Simulation summary

According to PBEsol, CaIrFeGe2 in I-4m2, #119 has a compression modulus of 118 GPa.
At the r²SCAN+rVV10 level, Ca2Pd2Si in Fdd2, #43 shows a density of states N(E) averaged over approximately EF ± 0.4 eV of 0.374 states/eV per atom.